DFT results

gaseous SiCl2(OH2)⁻, doublet, in loosely held pieces, anion of: aquadichlorosilicon / ωB97X-D3(BJ) / smallest Si–Cl separation: 2.220 Å / R_Si–O: 4.121 Å
am-InGaZnO4, O atom (bonded to 2 In, 1 Ga and 1 Zn at 1.93 to 2.22 Å), quenched, defect-free, sample ID 8 / r2SCAN with semicore states (remark: such values missed their lab check; a learned potential made the glass) / ¹⁷O quadrupole coupling constant (C_Q): -2.93 MHz
Sc-doped wurtzite AlN with Sc on 41.7% of cation sites, confined to alternate (0001) planes, free of stress, Al28Sc20N48 per cell, easiest unconstrained route found for 180° polarization switching in 48 formula units / GGA-PBEsol (remark: not checked against measurements) / switching barrier Eb: 67.2 meV per formula unit
Si-terminated C49-TiSi2(021) slab (cell edges a < c < b) with adsorbed C6H6 / detailed balance with unit sticking on rev-vdW-DF2 (remark: this method missed its lab check on binding energies) / log10 of the desorption rate constant in s⁻¹ at 200 °C: 10.6 / log10 of the desorption rate constant in s⁻¹ at 300 °C: 11.3 / log10 of the desorption rate constant in s⁻¹ at 400 °C: 11.8
amorphous HfO2 with 6.7 F per nm², reaction Hf(CO)* + CO(g) → Hf(CO)2* at a top Hf atom (originally bonded to 5 F and 1 O), 1.19 nm² cell / r2SCAN+rVV10 (remark: not checked against measurements; a state may be metastable; one patch of a glass that a learned potential made; the surface is metastable, as it has a lower form) / ΔE_uptake of the ligand: 0.12 eV
bond scission of adsorbed SiClN(CH3)2 that gives N(CH3)2* and SiCl* on Si-terminated WSi2(112) with the tetragonal crystal structure / RPBE//rev-vdW-DF2 / forward activation barrier from the adsorbed reactant: 0.05 eV
gas-phase reaction Zr(NHMe)4 → ZrH(NHMe)3 + HN=CH2 / transition-state theory on ωB97M-V (remark: not checked against measurements; the saddle lies below the separated products) / base-10 logarithm of the high-pressure limiting rate constant (in s⁻¹) at 200 °C: -6.5 / base-10 logarithm of the high-pressure limiting rate constant (in s⁻¹) at 300 °C: -3.1 / base-10 logarithm of the high-pressure limiting rate constant (in s⁻¹) at 400 °C: -0.8
a regular In-O bond near the interface of amorphous Al2O3 on amorphous InGaZnO4, 3.3 Å into the amorphous InGaZnO4 from interface 2, total charge 0, reaction: In-O + H2O → In-OH + H-O / r²SCAN (remark: one path at one site in one model; may include a change elsewhere in the stack; not checked against measurements) / activation energy of the forward reaction: 0.56 eV
third transition state in the aqueous cleavage of the Si-O bond of Si(OH)3-OSiH3 (a cluster model of SiO2) by water, 6 further explicit waters, in pure water, associative path; at this point: Si-O breaks / B3LYP-D4/C-PCM / r(Si–O_leaving): 2.188 Å / magnitude of the unstable-mode frequency: 123 cm-1
Cl at the Σ19 symmetric tilt grain boundary of bcc Mo with boundary plane (116) and tilt axis [1-10], one impurity atom per 0.61 nm² / GGA-PBEsol (remark: only its sign in r2SCAN was checked against measurements) / solute-induced change in the work of separation per solute atom in the Rice-Wang model, solute staying where cleavage leaves it (negative = embrittling): -2.90 eV
amorphous In-Ga-Zn oxide (In:Ga:Zn = 1:1:2), O atom (of a hydroxyl; neighbours Ga at 1.94 Å (which has 4 O), Zn at 2.05 Å (4 O), Zn at 2.21 Å (5 O); H at 0.998 Å; 1.0 Å from the defect) at interstitial H (charge +1; as a hydroxyl; nearest metals Ga at 2.4 Å, Zn at 2.5 Å, Zn at 2.6 Å, Zn at 2.8 Å and Ga at 2.9 Å) / HSE06 on r2SCAN geometries (remark: such values missed their lab check; a learned potential made the glass) / ¹⁷O quadrupole coupling constant (C_Q): -4.46 MHz / asymmetry ηQ of the quadrupole coupling tensor: 0.54
oxygen vacancy with incorporated hydrogen near the interface between amorphous Al2O3 and the amorphous InGa3Zn2O8 beneath it, a-Al2O3 side of interface 1, d = 2.0 Å / HSE (remark: one site in one model; includes a wider rearrangement of the stack; an unsure charge correction; a lower structure may be missing; the passivant doesn't stay bonded at the defect; not checked against measurements) / E_bind (> 0 if bound) relative to interstitial H 4.1 Å into amorphous Al2O3, EF at VBM (a-InGa3Zn2O8): 1.12 eV / E_bind (> 0 if bound) relative to interstitial H 4.1 Å into amorphous Al2O3, EF at CBM (a-InGa3Zn2O8): 1.12 eV